{"compound": "Rb2CaCl2I2", "space_group": "I4/mmm", "method": "HSEsol", "calculated smallest direct gap [eV]": 5.020, "directionally averaged hole effective mass (harmonic mean) [m0]": 1.316}
{"compound": "intermetallic ScPtNiGa (10-10)", "space_group": "P63mc", "system": "10.8 Å film", "method": "PBEsol", "surface energy [J m-2]": 2.1}
{"compound": "ordered Mo0.5W0.5Fe2Pt3", "space_group": "I4/mmm", "method": "PET-OMat-S (machine-learned potential)", "Hill shear modulus [GPa]": 101.8, "VRH Young's modulus [GPa]": 262.9, "maximum zone-centre phonon frequency ω_max of the modelled cell [cm-1]": 239.0, "enthalpy of mixing ΔH_mix from the P4/mmm end members MoFe2Pt3 and WFe2Pt3 [meV atom⁻¹]": -1.213, "Poisson's ratio (Hill)": 0.291, "longitudinal sound speed in the polycrystalline material [km s⁻¹]": 4.656}
{"compound": "InAlBP3", "space_group": "Imm2", "method": "r2SCAN", "remark": "without LO-TO splitting", "highest-frequency Γ mode without LO–TO splitting [cm-1]": 630}